According to r2SCAN+rVV10 with HSE06 band edges, the SrSn(010)/MgO(100) interface (remark: this method failed a lab check: a barrier's change between two metals on one substrate) has an n-type SBH of 1.84 eV and a p-type SBH of 4.86 eV.

According to r2SCAN+rVV10 with HSE06 band edges, the Au(111)/CaMoO4(101) interface, coincidence cell 2 (remark: this method failed a lab check: a barrier's change between two metals on one substrate) has an n-type SBH of 2.38 eV and a p-type SBH of 2.44 eV.